orthorhombic Sr2CuGa3 (No. 25) / SCAN / electronic density of states near the Fermi level (within about 0.2 eV): 0.629 states/eV per atom
tetragonal NbVRu2 (No. 123) / DFT (PBEsol) / electronic density of states near the Fermi level (within about 0.2 eV): 1.531 states/eV per atom / mean carrier speed at the Fermi energy: 3.308 10⁵ m/s / GH: 64.94 GPa / Young's modulus (Voigt–Reuss–Hill average): 179.9 GPa / c11: 357.4 GPa / c12: 203.9 GPa
Hf8CN (Fm-3m), on the lattice of Ti8CN / TPSS / electronic density of states near the Fermi level (within about 0.2 eV): 0.723 states/eV per atom
rutile molybdenum dioxide (No. 136) / PBEsol+SOC / electronic density of states near the Fermi level (within about 0.2 eV): 0.560 states/eV per atom / largest single-site spin moment (m_max): 1.629 μB / largest magnitude of the atomic orbital moment μL: 0.064 μB
LaIr2P2 (I4/mmm), at 6 GPa / optB88-vdW / electronic density of states near the Fermi level (within about 0.2 eV): 0.570 states/eV per atom
CrB-type tantalum monoboride, under uniaxial strain of +1.5% in the [001] direction, other dimensions fixed / DFT (r2SCAN) / electronic density of states near the Fermi level (within about 0.2 eV): 0.198 states/eV per atom / mean carrier speed at the Fermi energy: 6.676 10⁵ m/s / strain energy: 4.410 meV/atom / axial stress under uniaxial loading (tensile positive): 8.397 GPa
hexagonal Ti5AlC2 (No. 187) / WC / electronic density of states near the Fermi level (within about 0.2 eV): 0.470 states/eV per atom
orthorhombic gallium (Ga) (No. 63) / DFT (LDA) / electronic density of states near the Fermi level (within about 0.2 eV): 0.337 states/eV per atom / mean carrier speed at the Fermi energy: 14.42 10⁵ m/s
monoclinic In2Ga2NSb3 (No. 8), P = 3 GPa / BLYP / electronic density of states near the Fermi level (within about 0.2 eV): 0.119 states/eV per atom
orthorhombic Sr2Cu (No. 58) / HISS / electronic density of states near the Fermi level (within about 0.2 eV): 0.627 states/eV per atom / GH: 9.35 GPa / Young's modulus (Voigt–Reuss–Hill average): 23.76 GPa / polycrystalline Poisson's ratio ν (Hill average): 0.271 / polycrystalline longitudinal sound velocity: 3.084 km/s / shear sound speed (polycrystalline): 1.728 km/s
tetragonal MgNb2Ir3 (No. 123) / AM05 / electronic density of states near the Fermi level (within about 0.2 eV): 0.788 states/eV per atom
tetragonal ZrZn2Si (No. 123) / r2SCAN+D3(BJ)-ATM / electronic density of states near the Fermi level (within about 0.2 eV): 0.246 states/eV per atom / mean carrier speed at the Fermi energy: 8.494 10⁵ m/s / direction-averaged Drude plasma frequency: 5.945 eV / Drude ħω_p (ab-plane component): 6.237 eV / intraband plasma frequency ωp (E ∥ c): 5.314 eV / direction-averaged ρλ: 14.13 10⁻¹⁶ Ω m²
TiPt2Ni (P4/mmm) / DFT (LDA) / electronic density of states near the Fermi level (within about 0.2 eV): 0.334 states/eV per atom / mean carrier speed at the Fermi energy: 2.716 10⁵ m/s
La2Co4Ge3As (Amm2) / DFT (PBEsol) / electronic density of states near the Fermi level (within about 0.2 eV): 0.809 states/eV per atom / near-EF spin polarization: 29.98 % / largest single-site spin moment (m_max): 0.525 μB
tetragonal AlRh2Si (No. 123) / DFT (r2SCAN) / electronic density of states near the Fermi level (within about 0.2 eV): 0.302 states/eV per atom / mean carrier speed at the Fermi energy: 6.222 10⁵ m/s / direction-averaged Drude plasma frequency: 5.875 eV / Drude ħω_p (ab-plane component): 5.259 eV / intraband plasma frequency ωp (E ∥ c): 6.945 eV / direction-averaged ρλ: 12.19 10⁻¹⁶ Ω m²
tetragonal ZrNbTa2Ge2 (No. 99) / DFT (PBEsol) / electronic density of states near the Fermi level (within about 0.2 eV): 0.437 states/eV per atom / c11: 215.6 GPa / c12: 221.2 GPa / c13: 92.22 GPa / c33: 359.6 GPa / c44: 64.78 GPa
triclinic Ti4Ta4CrMo (No. 2), under biaxial strain of -3.6% in the (001) plane / DFT (LDA) / electronic density of states near the Fermi level (within about 0.2 eV): 1.327 states/eV per atom
monoclinic AgGeSeS2 (No. 12), under biaxial strain of +3% in the (001) plane / HSE12s / electronic density of states near the Fermi level (within about 0.2 eV): 0.533 states/eV per atom
tetragonal ScTiS (No. 129) / DFT (LDA) / electronic density of states near the Fermi level (within about 0.2 eV): 1.112 states/eV per atom / largest single-site spin moment (m_max): 0.000 μB
orthorhombic ZrTi2N (No. 65), using the ZrTi2O cell parameters / DFT (PBEsol) / electronic density of states near the Fermi level (within about 0.2 eV): 0.467 states/eV per atom / mean carrier speed at the Fermi energy: 3.603 10⁵ m/s / direction-averaged Drude plasma frequency: 3.656 eV / direction-averaged ρλ: 16.98 10⁻¹⁶ Ω m²
CuNb2Sb3 (P-4m2) / LAK / electronic density of states near the Fermi level (within about 0.2 eV): 0.562 states/eV per atom
Mo2Ge (I4/mmm) / BEEF-vdW / electronic density of states near the Fermi level (within about 0.2 eV): 0.686 states/eV per atom / mean carrier speed at the Fermi energy: 4.330 10⁵ m/s / direction-averaged Drude plasma frequency: 5.191 eV / Drude ħω_p (ab-plane component): 5.157 eV / intraband plasma frequency ωp (E ∥ c): 5.258 eV / direction-averaged ρλ: 9.626 10⁻¹⁶ Ω m²
tetragonal CuAl2Se4 (No. 121) / rMS-RPBEl / electronic density of states near the Fermi level (within about 0.2 eV): 0.608 states/eV per atom
tetragonal Al4Si (No. 87) / DFT (r2SCAN) / electronic density of states near the Fermi level (within about 0.2 eV): 0.372 states/eV per atom / direction-averaged Drude plasma frequency: 11.39 eV / Drude ħω_p (ab-plane component): 11.26 eV / intraband plasma frequency ωp (E ∥ c): 11.63 eV / direction-averaged ρλ: 5.530 10⁻¹⁶ Ω m² / in-plane ρλ product: 5.660 10⁻¹⁶ Ω m²